DFT results

PBE0 predicts that CuHg(SeO₃)₂ (space group No. 14) (structure relaxed at the r²SCAN level) has a computed energy gap of 4.64 eV.